Computed values

| Crystal | Symmetry | System | Method | Remark | Result |
|---|---|---|---|---|---|
| monoclinic Ga2O3 | - | N_O-H_i, charge 0, at a 3-fold site of O, Cs symmetry, atom: the defect's H, with 1 N as neighbours | r2SCAN | - | H···O distance to the nearest acceptor that the N–H bond points toward 1.69 angstrom; nitrogen–oxygen distance from the donor to the closest acceptor that its N–H bond points towards 2.71 angstrom; ∠N–H···O (nearest acceptor faced by N–H) 179 deg |
| monoclinic InGaZnO4 | P2/m | H_i-O_i, Ga and Zn ordered in rows, charge +1, C1 symmetry, atom: the defect's H, with 1 O as neighbours | r2SCAN | - | H···A distance (A = nearest acceptor faced by O–H, here O) 1.74 angstrom; D···A distance (O–H···O, nearest acceptor faced by the bond) 2.58 angstrom; θ(O-H...O) to the closest acceptor in front of the O-H bond 140 deg |
| monoclinic HfO2 | P21/c | H_i-N_i, defect charge +2, C1 point symmetry | HSE06 at r2SCAN's lattice | the structure may be metastable in r2SCAN | H···A distance (A = nearest acceptor faced by the defect H, here O) 2.044 angstrom; nitrogen–hydrogen bond distance in the defect center 1.027 angstrom |